GaNZr3 (Cmcm, No. 63) was studied in DFT (r2SCAN), where its V/N equals 17 Å3/atom.
Within DFT (PBEsol), RaSb2O6 (P-31m) is found to have a lowest ω_opt(Γ) (< 0 if imaginary) of 76.63 cm^-1, a mean clamped-ion dielectric constant of 3.488, a static refractive index n(0) averaged over directions of 1.868 and a Δn (ne − no) of -0.132.
S3Sn2Te5Ti2 (P3m1, No. 156) was studied in rVV10, where its V/N equals 28 Å3/atom.
PtCuAl6 (P4/mmm) (at 3 GPa) was studied in DFT (PBEsol), where its V/N equals 15 Å3/atom.
Within SevenNet-0 (machine-learned potential), GdAgOSe (P4/nmm) is found to have an elastic stiffness coefficient c44 of 23.51 GPa, a Poisson's ratio (Hill) of 0.323, a longitudinal wave velocity of the polycrystalline aggregate of 3.891 km s⁻¹, a shear sound speed (polycrystalline) of 1.992 km s⁻¹ and a Debye temperature ΘD from the average sound velocity of 249.5 K.
Within hybrid DFT (HSE06), AlNaSe4Si (I-4, No. 82) (lattice fixed to that of AgAlSiSe4) is found to have a calculated minimum vertical band gap of 3.856 eV and a directional harmonic mean hole mass ⟨1/mh*⟩⁻¹ of 1.268 m₀.
Within hybrid DFT (HSE06), O3W (Pbcn, No. 60) (at 12 gigapascals) is found to have a lattice parameter a of 7.096 Å, a b-axis length of 7.398 Å, a c-axis lattice parameter of 7.198 Å, a ρ of 8.150 g/cc, an average nearest-neighbor distance ⟨dNN⟩ of 1.774 Å and a d_min(O–first shell) of 1.751 Å. Experimentally, O3W (rhombic, Pbcn) at ambient pressure has a density of 7.16 g/cm³.
Within r2SCAN0, GaS3Sb (R3m, No. 160) is found to have a calculated minimum vertical band gap of 2.093 eV.